Simulation summary

Calculations on a Zn atom (neighbours O at 1.93, 1.94 and 2.07 Å; H at 1.76 Å; nearest metal In at 2.84 Å; 1.76 Å from the defect) at interstitial H (charge -1; as H on metal; nearest metals Zn at 1.8 Å, In at 1.9 Å, Zn at 2.5 Å, Ga at 2.8 Å and In at 3.1 Å) in low-density a-InGaZnO4 (ρ = 5.53 g/cm³) with r2SCAN (remark: such values missed their lab check; a learned potential made the glass; usually not the lowest form at this charge) yield an electric quadrupole interaction constant C_Q(⁶⁷Zn) of -31.1 MHz and a quadrupole asymmetry parameter η of 0.50.